Calculations on NiPtTaTe2 (space group Pnma) with r2SCAN+rVV10 yield a shear modulus of elasticity of 26 GPa and a tensile modulus of 67 GPa.